DFT results

Task: estimate the scalar-relativistic MP2 result for an isolated pair of neutral S and Mo atoms (lowest electronic state found, relative to the separate atoms) (remark: not checked against measurements).
Answer: energy relative to the separated atoms at R = 0.2 Å 12042.8 eV, energy relative to the separated atoms at R = 0.3 Å 4839.9 eV, energy relative to the separated atoms at R = 0.35 Å 3372.7 eV, energy relative to the separated atoms at R = 0.4 Å 2402.9 eV, energy relative to the separated atoms at R = 0.45 Å 1710.0 eV and energy relative to the separated atoms at R = 0.5 Å 1247.0 eV

Q: What does scalar-relativistic ωB97M-V give for the chromium–molybdenum neutral-atom pair in isolation (state: lowest found, energy reference: free atoms) (remark: not checked against measurements)?
A: The energy relative to the separated atoms at R = 0.6 Å is 939.8 eV, the energy relative to the separated atoms at R = 0.7 Å is 524.7 eV, the energy relative to the separated atoms at R = 0.8 Å is 289.6 eV, the energy relative to the separated atoms at R = 0.9 Å is 163.6 eV, the energy relative to the separated atoms at R = 1 Å is 93.86 eV and the energy relative to the separated atoms at R = 1.1 Å is 53.65 eV.

Task: estimate the scalar-relativistic MP2 result for the strontium–hafnium neutral-atom pair in isolation (state: lowest found, energy reference: free atoms) (remark: not checked against measurements).
Answer: energy relative to the separated atoms at R = 1 Å 221.6 eV

Task: estimate the scalar-relativistic LDA result for the copper–tungsten neutral-atom pair in isolation (state: lowest found, energy reference: free atoms) (remark: not checked against measurements).
Answer: energy relative to the separated atoms at R = 0.35 Å 7579.0 eV, energy relative to the separated atoms at R = 0.4 Å 5101.1 eV, energy relative to the separated atoms at R = 0.45 Å 3557.8 eV, energy relative to the separated atoms at R = 0.5 Å 2549.3 eV, energy relative to the separated atoms at R = 0.6 Å 1357.8 eV and energy relative to the separated atoms at R = 0.7 Å 733.0 eV

Q: What does scalar-relativistic PBE0 give for the strontium–bismuth neutral-atom pair in isolation (state: lowest found, energy reference: free atoms) (remark: not checked against measurements; lacks spin-orbit coupling, which matters here)?
A: The energy relative to the separated atoms at R = 1.1 Å is 196.4 eV, the energy relative to the separated atoms at R = 1.2 Å is 133.8 eV, the energy relative to the separated atoms at R = 1.3 Å is 92.59 eV, the energy relative to the separated atoms at R = 1.4 Å is 64.34 eV, the energy relative to the separated atoms at R = 1.5 Å is 44.86 eV and the energy relative to the separated atoms at R = 1.6 Å is 31.33 eV.

Q: What does scalar-relativistic CCSD(T) give for the rhodium–iridium neutral-atom pair in isolation (state: lowest found, energy reference: free atoms) (remark: not checked against measurements; lacks spin-orbit coupling, which matters here)?
A: The energy relative to the separated atoms at R = 1.1 Å is 148.4 eV, the energy relative to the separated atoms at R = 1.2 Å is 89.53 eV, the energy relative to the separated atoms at R = 1.3 Å is 53.49 eV, the energy relative to the separated atoms at R = 1.4 Å is 31.49 eV, the energy relative to the separated atoms at R = 1.5 Å is 18.07 eV and the energy relative to the separated atoms at R = 1.6 Å is 9.519 eV.

Q: What does scalar-relativistic Hartree-Fock give for the carbon–antimony neutral-atom pair in isolation (state: lowest found, energy reference: free atoms) (remark: not checked against measurements)?
A: The energy relative to the separated atoms at R = 1.1 Å is 38.32 eV, the energy relative to the separated atoms at R = 1.2 Å is 24.01 eV, the energy relative to the separated atoms at R = 1.3 Å is 14.30 eV, the energy relative to the separated atoms at R = 1.4 Å is 7.899 eV, the energy relative to the separated atoms at R = 1.5 Å is 3.811 eV and the energy relative to the separated atoms at R = 1.6 Å is 1.285 eV.

Q: What does scalar-relativistic PBE0 give for the magnesium–yttrium neutral-atom pair in isolation (state: lowest found, energy reference: free atoms) (remark: not checked against measurements)?
A: The energy relative to the separated atoms at R = 0.2 Å is 8857.1 eV, the energy relative to the separated atoms at R = 0.25 Å is 5510.7 eV, the energy relative to the separated atoms at R = 0.3 Å is 3592.0 eV, the energy relative to the separated atoms at R = 0.35 Å is 2455.0 eV, the energy relative to the separated atoms at R = 0.4 Å is 1753.1 eV and the energy relative to the separated atoms at R = 0.45 Å is 1295.9 eV.

Q: What does scalar-relativistic MP2 give for the zinc–zirconium neutral-atom pair in isolation (state: lowest found, energy reference: free atoms) (remark: not checked against measurements)?
A: The energy relative to the separated atoms at R = 0.4 Å is 3627.2 eV, the energy relative to the separated atoms at R = 0.45 Å is 2581.2 eV, the energy relative to the separated atoms at R = 0.5 Å is 1892.6 eV, the energy relative to the separated atoms at R = 0.6 Å is 1046.9 eV, the energy relative to the separated atoms at R = 0.7 Å is 570.7 eV and the energy relative to the separated atoms at R = 0.8 Å is 330.3 eV.

Q: What does scalar-relativistic LDA give for an isolated pair of neutral B and Cr atoms (lowest electronic state found, relative to the separate atoms) (remark: not checked against measurements)?
A: The energy relative to the separated atoms at R = 0.8 Å is 49.72 eV, the energy relative to the separated atoms at R = 0.9 Å is 27.39 eV, the energy relative to the separated atoms at R = 1 Å is 15.03 eV, the energy relative to the separated atoms at R = 1.1 Å is 8.064 eV, the energy relative to the separated atoms at R = 1.2 Å is 3.862 eV and the energy relative to the separated atoms at R = 1.3 Å is 1.182 eV.

Q: What does scalar-relativistic ωB97M-V give for the aluminum–technetium neutral-atom pair in isolation (state: lowest found, energy reference: free atoms) (remark: not checked against measurements)?
A: The energy relative to the separated atoms at R = 0.2 Å is 10261.1 eV, the energy relative to the separated atoms at R = 0.25 Å is 6291.9 eV, the energy relative to the separated atoms at R = 0.3 Å is 4107.6 eV, the energy relative to the separated atoms at R = 0.35 Å is 2837.3 eV, the energy relative to the separated atoms at R = 0.4 Å is 2043.5 eV and the energy relative to the separated atoms at R = 0.45 Å is 1483.9 eV.

Task: estimate the scalar-relativistic ωB97M-V result for an isolated pair of neutral H and Ta atoms (lowest electronic state found, relative to the separate atoms) (remark: not checked against measurements).
Answer: energy relative to the separated atoms at R = 0.07 Å 7999.5 eV, energy relative to the separated atoms at R = 0.1 Å 4560.9 eV, energy relative to the separated atoms at R = 0.125 Å 3128.6 eV, energy relative to the separated atoms at R = 0.15 Å 2247.8 eV, energy relative to the separated atoms at R = 0.2 Å 1254.5 eV and energy relative to the separated atoms at R = 0.25 Å 758.9 eV

Q: What does scalar-relativistic Hartree-Fock give for the germanium–silver neutral-atom pair in isolation (state: lowest found, energy reference: free atoms) (remark: not checked against measurements)?
A: The energy relative to the separated atoms at R = 0.7 Å is 699.6 eV, the energy relative to the separated atoms at R = 0.8 Å is 432.5 eV, the energy relative to the separated atoms at R = 0.9 Å is 274.3 eV, the energy relative to the separated atoms at R = 1 Å is 173.5 eV, the energy relative to the separated atoms at R = 1.1 Å is 107.4 eV and the energy relative to the separated atoms at R = 1.2 Å is 66.92 eV.

Task: estimate the scalar-relativistic LDA result for the cesium–tantalum neutral-atom pair in isolation (state: lowest found, energy reference: free atoms) (remark: not checked against measurements; lacks spin-orbit coupling, which matters here).
Answer: energy relative to the separated atoms at R = 1.2 Å 134.8 eV, energy relative to the separated atoms at R = 1.3 Å 90.93 eV, energy relative to the separated atoms at R = 1.4 Å 61.13 eV, energy relative to the separated atoms at R = 1.5 Å 40.65 eV, energy relative to the separated atoms at R = 1.6 Å 26.91 eV and energy relative to the separated atoms at R = 1.8 Å 11.34 eV

Q: What does scalar-relativistic ωB97M-V give for the nitrogen–chlorine neutral-atom pair in isolation (state: lowest found, energy reference: free atoms) (remark: not checked against measurements)?
A: The energy relative to the separated atoms at R = 1.4 Å is -2.099 eV.

Q: What does scalar-relativistic LDA give for an isolated pair of neutral O and Hg atoms (lowest electronic state found, relative to the separate atoms) (remark: not checked against measurements)?
A: The energy relative to the separated atoms at R = 0.5 Å is 983.7 eV, the energy relative to the separated atoms at R = 0.6 Å is 539.9 eV, the energy relative to the separated atoms at R = 0.7 Å is 307.5 eV, the energy relative to the separated atoms at R = 0.8 Å is 181.3 eV, the energy relative to the separated atoms at R = 0.9 Å is 108.9 eV and the energy relative to the separated atoms at R = 1 Å is 65.31 eV.